Simulation summary

gas-phase addition reaction of MoO₂Br₂ with HCOOH giving MoO(HCOO)(OH)Br₂ by transition-state theory with Eckart tunneling on PW6B95-D3(BJ)//ωB97X-D3(BJ) (remark: not checked against measurements; may be far slower at low pressure) -> base-10 logarithm of the limiting high-pressure rate constant k∞ in cm³ molecule⁻¹ s⁻¹ at 100 °C -17.7, base-10 logarithm of the limiting high-pressure rate constant k∞ in cm³ molecule⁻¹ s⁻¹ at 200 °C -17.2, base-10 logarithm of the limiting high-pressure rate constant k∞ in cm³ molecule⁻¹ s⁻¹ at 300 °C -16.8, base-10 logarithm of the limiting high-pressure rate constant k∞ in cm³ molecule⁻¹ s⁻¹ at 400 °C -16.4
an As vacancy with added 2 H near the interface of Al2O3 on cation-terminated In0.5Ga0.5As(001), 2.0 Å into the In0.5Ga0.5As from interface 1, the upper cation-terminated (001) face of In0.5Ga0.5As against Al2O3 by HSE (remark: one site in one model; one charge is only metastable; includes a wider rearrangement of the stack; this method missed its lab check) -> (+1/0) charge transition level above the VBM of In₀.₅Ga₀.₅As 0.86 eV, (+1/-1) charge transition level above the VBM of In₀.₅Ga₀.₅As 0.69 eV, (0/-1) charge transition level above the VBM of In₀.₅Ga₀.₅As 0.53 eV
Bi_3/1T-SnS₂ (monolayer), most stable of the structures adsorbed flat by r2SCAN+rVV10 -> min. d(Bi–Bi), intracluster 2.86 Å, shortest interatomic distance to S in the surface 2.82 Å, net Bader charge of the cluster 0.69 e, sum of the Hirshfeld spin moments of the cluster atoms 0.0 μB, adhesion energy from a single-point free-cluster reference at the supported geometry (positive if bound) 1.20 eV
substitutional O on N sites at the (101̄2) twin boundary of WC-type TaN, solute swapped for a N atom 1.6 Å from the plane of the boundary, one per 0.69 nm² of boundary area by r²SCAN (remark: not checked against measurements) -> segregation energy relative to a substitutional site in bulk TaN (negative = favorable segregation) -0.82 eV
amorphous oxide with a metal composition of In:Ga:Zn = 2:1:3, Ga atom (bonded to 4 O at 1.78 to 1.92 Å), pristine, quenched model 7 by HSE06 on r2SCAN geometries (remark: such values missed their lab check; a learned potential made the glass) -> ⁷¹Ga NMR quadrupolar coupling parameter C_Q 19.5 MHz
CH₃C(CH₂)OH(ads) → CH₃C(CH)OH(ads) + H(ads) on the Pt(111) surface by r2SCAN+rVV10//rev-vdW-DF2 (remark: not checked against measurements) -> reaction energy with each species adsorbed separately -0.16 eV
ordered Hf₀.₅Zr₀.₅O₂ (space group Pc), H–Sc defect pair (Hᵢ–Sc_{Hf}), polar orthorhombic phase, Hf and Zr in alternate (001) planes, charge -1, spin 1/2, about C1 symmetry, nucleus: O with 2 Hf at 2.11 to 2.27 Å and 2 Zr at 2.14 to 2.23 Å, 2.23 Å from the atom with the most spin by r2SCAN on HSE06 geometries (remark: this charge is never the stable one) -> spin density integrated over the atom's Voronoi cell 0.052 electrons
amorphous oxide with a metal composition of In:Ga:Zn = 1:4:1, O atom (neighbours Ga at 1.85 Å (which has 3 O), Ga at 1.89 Å (4 O), Ga at 1.90 Å (5 O); 2.15 Å from the defect) at an O vacancy holding one H (charge +1; as H on metal; the missing O was bonded to 3 Ga; nearest metals Ga at 1.7 Å, Ga at 1.9 Å, Ga at 2.4 Å, Ga at 3.6 Å and Ga at 3.8 Å) by LAK on r2SCAN geometries (remark: such values missed their lab check; a learned potential made the glass) -> electric quadrupole coupling constant C_Q of the O-17 nucleus 5.87 MHz, quadrupolar asymmetry 0.05
substrate-free HfO₂ film 6 cation layers thick, cut parallel to the (001) plane of the monoclinic P21/c crystal, 1 Ca_Hf and 1 V_O in a bare 2×1 cell of 53 Å², dopants in the first subsurface cation layer by r2SCAN+rVV10 (remark: not checked against measurements; includes a lasting rearrangement of the host; includes a move of the O vacancy to the surface) -> solution energy per Ca, taking up rock-salt CaO and giving off monoclinic HfO₂ 0.849 eV per Ca, change in E_vac(dopant side) − E_vac(far side) due to doping -0.24 eV
(V_O + H) near the interface of amorphous SiO₂ with overlying orthorhombic HfO₂(100), within orthorhombic-phase HfO₂ at a distance of 0.7 Å from interface 1 by HSE (remark: one site in one model; the defect moves or rebonds away from this site; the passivant doesn't stay bonded at the defect; its depth differs with its charge; not checked against measurements) -> passivation energy E_pass (H₂-molecule reference, negative = exothermic) at midgap Fermi level of orthorhombic HfO₂ -0.36 eV
Al substituting for W at the coincidence interface of tetragonal WSi₂(110) with Si-terminated 3C-SiC(111), solute coverage 1 atom per 0.71 nm², 4:9 coincidence cell, 0.2° rotation, SiC strained -1.7% and -2.5% by r²SCAN (remark: not checked against measurements; an idealized interface, with no sites tried inside the SiC; includes a transfer of charge that parted faces wouldn't have) -> impurity segregation energy to the cleaved SiC face from substitutional solution in bulk WSi₂ (negative favours segregation) -3.53 eV
gas-phase protolysis WH2Cp2 + CH3CH2OH → WH2(CH3CH2O)Cp + CpH by transition-state theory with Eckart tunneling on r2SCAN-D4//ωB97X-D3(BJ) (remark: the same calculation in ωB97M-V missed its lab check on rates; part of the path wasn't followed, so the barrier may be higher) -> base-10 logarithm of the limiting high-pressure rate constant k∞ in cm³ molecule⁻¹ s⁻¹ at 100 °C -31.2, base-10 logarithm of the limiting high-pressure rate constant k∞ in cm³ molecule⁻¹ s⁻¹ at 200 °C -27.8, base-10 logarithm of the limiting high-pressure rate constant k∞ in cm³ molecule⁻¹ s⁻¹ at 300 °C -25.6, base-10 logarithm of the limiting high-pressure rate constant k∞ in cm³ molecule⁻¹ s⁻¹ at 400 °C -24.0
free-standing ZrO₂ slab (parent phase: polar orthorhombic Pca21, orientation: (110), cation layers: 8), polar axis: c, surface substitution: one O by 2 F, substitutions per face: 3, cell area: 37 Å² by r2SCAN+rVV10 (remark: not checked against measurements; it may have no barrier to the lower form; only metastable) -> polar displacement at the film center normalized to the bulk value (along the bulk polar direction) 86 %, in-plane polar displacement of cations relative to anions at the film centre (magnitude) 0.248 Å, out-of-plane polar displacement of cations relative to anions at the film centre (magnitude) 0.000 Å
amorphous indium zinc oxide with an atomic In:Zn ratio of 1:1, Zn atom (bonded to 4 O; 3.84 Å from the defect) at an O vacancy with one H 3.6 Å away (charge -1; as H on metal; the missing O was bonded to 1 In and 3 Zn; the metals nearest to the vacant site are In at 2.0 Å, Zn at 2.1 Å, In at 2.4 Å, In at 2.6 Å and Zn at 3.1 Å) by r²SCAN (remark: such values missed their lab check; a learned potential made the glass; it may ionize in a larger cell; metals trap two of the electrons, and in HSE06 such forms are almost never as stable as charge +1) -> ⁶⁷Zn quadrupolar coupling constant C_Q 19.1 MHz, quadrupolar asymmetry 0.20
monoclinic HfO₂, Sc–La defect pair (Sc_{Hf}–La_{Hf}), charge -1, spin 1/2, about C1 symmetry, nucleus: Hf with 7 O at 2.05 to 2.22 Å, 3.05 Å from the atom with the most spin by HSE (remark: this charge is never the stable one; the isotropic part lacks core polarization) -> ¹⁷⁷Hf Fermi contact hyperfine interaction -8.27 MHz, dipolar ¹⁷⁷Hf hyperfine coupling constant T (A∥ = a_iso + 2T) -0.39 MHz
VSi₂ (space group P6₂22), free-standing (101̄1) nanofilm (thickness 0.74 nm), 16 atomic planes thick, silicon outermost on each side, initially 0.60 Å from the silicon plane beneath by r²SCAN (remark: magnetic here, unlike the bulk, perhaps spuriously) -> relaxed interlayer spacing d_1,2 (layers numbered from the top) 0.041 Å, relaxed interlayer spacing d_2,3 (layers numbered from the top) 0.605 Å, relaxed interlayer spacing d_3,4 (layers numbered from the top) 0.468 Å